compound & case & theory & remark & atoms-in-molecules (AIM) charge of the reacting Ti atom at the transition state [e] & atoms-in-molecules (AIM) charge of the reacting N atom at the transition state [e] & atoms-in-molecules (AIM) charge of the reacting C atom at the transition state [e] & atoms-in-molecules (AIM) charge of the reacting H atom at the transition state [e] \\
\hline
bare (100) face of TiN & reaction imidazole → C3H3N2* + H* (by C-H scission, with the H going to the surface's N), 1.16 nm² cell & r2SCAN+rVV10 & its electronic state is in doubt & 1.84 & -1.73 & 0.68 & 0.35 \\